{"formula": "clean (110) facet of Mo", "case": "inhibitor layer of CF3COOH (bound by CF3COOH → C2OF3* + O* + ½ H2), A = 1.54 nm² per cell", "xc": "optB88-vdW//r²SCAN+rVV10", "remark": "r2SCAN+rVV10 missed its lab check on layers' densities and losses; the first product reacted further", "ΔE per molecule added, θ = 3.9 → 4.6 nm⁻² [eV]": -1.22}
{"formula": "clean Cu(111) single-crystal surface", "case": "ordered monolayer of the amine C4H11N (R-NH2 → RNH2*, R = butyl)", "xc": "r²SCAN+rVV10 on rev-vdW-DF2 geometries", "remark": "not checked against measurements; a small difference, which magnifies errors", "energy change per molecule added on taking the packing density from 3.64 to 4.55 per nm² (negative if energy is released) [eV]": -0.6}
{"formula": "a-Si3N4 with 4.3 F/nm² and 4.3 NH/nm²", "case": "inhibitor layer of aniline (bound by aniline → C6H6N* + H*, opening a bond of the surface), A = 1.16 nm² per cell", "xc": "rev-vdW-DF2//r²SCAN+rVV10", "remark": "r2SCAN+rVV10 missed its lab check on layers' densities and losses; one patch of a glass that a learned potential made; the slab has a lower form; this layer may not form", "ΔE per molecule added, θ = 0 → 0.9 nm⁻² [eV]": -1.33, "ΔE per molecule added, θ = 0.9 → 1.7 nm⁻² [eV]": -1.17, "ΔE per molecule added, θ = 1.7 → 2.6 nm⁻² [eV]": -0.98, "ΔE per molecule added, θ = 2.6 → 3.4 nm⁻² [eV]": -0.82, "ΔE per molecule added, θ = 3.4 → 4.3 nm⁻² [eV]": -0.40}
{"formula": "bare Ru(0001)", "case": "inhibitor layer of isopropanol (bound by iPrOH → C3H7O* + ½ H2), 1.57 nm² cell", "xc": "RPBE//r²SCAN+rVV10", "remark": "r2SCAN+rVV10 missed its lab check on layers' densities and losses", "ΔE per molecule added, θ = 3.8 → 4.4 nm⁻² [eV]": 1.61}
{"formula": "bare W(110)", "case": "inhibitor layer of trichloro(propyl)silane (bound by Si(nPr)Cl3 → SiC3H7* + 3 Cl*), 1.48 nm² cell", "xc": "RPBE//r²SCAN+rVV10", "remark": "r2SCAN+rVV10 missed its lab check on layers' densities and losses", "ΔE per molecule added, θ = 0 → 0.7 nm⁻² [eV]": -3.12, "ΔE per molecule added, θ = 0.7 → 1.3 nm⁻² [eV]": -2.67, "ΔE per molecule added, θ = 1.3 → 2 nm⁻² [eV]": -0.64}
{"formula": "bare amorphous Al2O3", "case": "inhibitor layer of (dimethylamino)trimethylsilane (bound by SiMe3(NMe2) → SiC4H12N* + CH3*), 1.11 nm² cell", "xc": "r²SCAN+rVV10", "remark": "this method missed its lab check on layers' densities and losses; one more molecule would fit; one patch of a glass that a learned potential made", "ΔE per molecule added, θ = 0 → 0.9 nm⁻² [eV]": -2.62, "ΔE per molecule added, θ = 0.9 → 1.8 nm⁻² [eV]": -0.63}
{"formula": "clean (-111) surface of monoclinic HfO2", "case": "ordered monolayer of the amine C12H27N (R-NH2 → RNH2*, R = dodecyl)", "xc": "optB88-vdW on rev-vdW-DF2 geometries", "remark": "not checked against measurements; a small difference, which magnifies errors", "energy change per molecule added on taking the packing density from 2.29 to 4.58 per nm² (negative if energy is released) [eV]": -2.0}
{"formula": "SiOCH, modeled as methylated amorphous SiO2 with 2.8 Si-CH3 and 1.4 OH per nm²", "case": "inhibitor layer of hexamethyldisilazane (bound by SiMe3(NHSiMe3) + H* → SiC3H9* + SiC3H11N), A = 1.45 nm² per cell", "xc": "rev-vdW-DF2//r²SCAN+rVV10", "remark": "r2SCAN+rVV10 missed its lab check on layers' densities and losses; another form might fill its gaps; one patch of a glass that a learned potential made; the slab may have a lower form", "ΔE per molecule added, θ = 0 → 0.7 nm⁻² [eV]": -0.80, "ΔE per molecule added, θ = 0.7 → 1.4 nm⁻² [eV]": 0.47}
{"formula": "clean (100) surface of TiN", "case": "inhibitor layer of acetylacetone (enol) (bound by Hacac → C5H7O2* + ½ H2), A = 1.78 nm² per cell", "xc": "optB88-vdW//r²SCAN+rVV10", "remark": "r2SCAN+rVV10 missed its lab check on layers' densities and losses; its electronic state is in doubt", "ΔE per molecule added, θ = 0 → 0.6 nm⁻² [eV]": -2.12, "ΔE per molecule added, θ = 0.6 → 1.1 nm⁻² [eV]": -2.32, "ΔE per molecule added, θ = 1.1 → 1.7 nm⁻² [eV]": -2.43, "ΔE per molecule added, θ = 1.7 → 2.2 nm⁻² [eV]": -2.41, "ΔE per molecule added, θ = 2.2 → 2.8 nm⁻² [eV]": -2.37, "ΔE per molecule added, θ = 2.8 → 3.4 nm⁻² [eV]": -1.87}
{"formula": "bare rutile TiO2(110)", "case": "ordered monolayer of the thiol C12H26S (R-SH → RS* + H*, R = dodecyl, H* on a surface anion)", "xc": "BEEF-vdW on rev-vdW-DF2 geometries", "remark": "not checked against measurements; sensitive to the slab's thickness; a small difference, which magnifies errors; at one density or more, not every molecule is bonded to the surface; at one density or more, protons moved, so the layer isn't quite the equation's product", "energy change per molecule added on taking the packing density from 3.49 to 5.23 per nm² (negative if energy is released) [eV]": -0.8}
{"formula": "amorphous WO3 with 4.1 OH per nm² (a model of tungsten's native oxide)", "case": "inhibitor layer of bis(dimethylamino)dimethylsilane (bound by SiMe2(NMe2)2 + 2 H* → SiC4H13N* + C2H7N), 1.46 nm² cell", "xc": "r²SCAN+rVV10", "remark": "this method missed its lab check on layers' densities and losses; one patch of a glass that a learned potential made; the first product reacted further", "ΔE per molecule added, θ = 0 → 0.7 nm⁻² [eV]": -1.74, "ΔE per molecule added, θ = 0.7 → 1.4 nm⁻² [eV]": -1.50, "ΔE per molecule added, θ = 1.4 → 2 nm⁻² [eV]": -0.78}
{"formula": "bare Co(0001)", "case": "ordered monolayer of the amine C6H7N (R-NH2 → RNH2*, R = phenyl)", "xc": "optB88-vdW on rev-vdW-DF2 geometries", "remark": "not checked against measurements; a small difference, which magnifies errors", "energy change per molecule added on taking the packing density from 3.17 to 3.81 per nm² (negative if energy is released) [eV]": -1.0, "energy change per molecule added on taking the packing density from 3.81 to 4.76 per nm² (negative if energy is released) [eV]": 0.2}
{"formula": "uncoated Cu2O(111) substrate", "case": "ordered monolayer of the thiol C11H22S (R-SH → RS* + H*, R = undec-10-enyl, H* on a surface anion)", "xc": "rev-vdW-DF2", "remark": "not checked against measurements; a non-stoichiometric surface may be more stable; a small difference, which magnifies errors; at one density or more, the molecules pull a cation off the surface, and may etch it; at one density or more, includes a rearrangement of the surface", "energy change per molecule added on taking the packing density from 3.23 to 4.84 per nm² (negative if energy is released) [eV]": -2.3}
{"formula": "amorphous MoO3 slab with a surface OH density of 4.1 per nm², modeling the native oxide on molybdenum", "case": "inhibitor layer of pyridine (bound by pyridine → C5H4N* + H*), A = 1.46 nm² per cell", "xc": "rev-vdW-DF2//r²SCAN+rVV10", "remark": "r2SCAN+rVV10 missed its lab check on layers' densities and losses; its electronic state is in doubt; one patch of a glass that a learned potential made; sensitive to the site; some protons have moved; this layer may not form", "ΔE per molecule added, θ = 0 → 0.7 nm⁻² [eV]": -1.65, "ΔE per molecule added, θ = 0.7 → 1.4 nm⁻² [eV]": -0.98}